1. IGZO (space group No. 10), gallium vacancy (V_Ga), Ga and Zn ordered in rows, charge 0, spin 1/2, about C1 symmetry, nucleus: In with 6 O at 2.15 to 2.22 Å, 3.88 Å from the atom with the most spin: PBEsol on HSE06 geometries (remark: the state is in doubt; the isotropic part lacks core polarization) A_iso(¹¹⁵In) -3.20 MHz, b(¹¹⁵In) (A∥ = a + 2b) 0.43 MHz
2. c-indium oxide, magnesium substituting for indium (Mg_In), charge 0, spin 1/2, on the In site with 6 O at a mean 2.19 Å, about C2 symmetry, nucleus: In with 5 O at 2.12 to 2.21 Å, 2.51 Å from the atom with the most spin, mean of 2 alike: r2SCAN on HSE06 geometries (remark: a lower, rearranged state exists; the isotropic part lacks core polarization) A_iso(¹¹⁵In) -139 MHz, b(¹¹⁵In) (A∥ = a + 2b) 2.05 MHz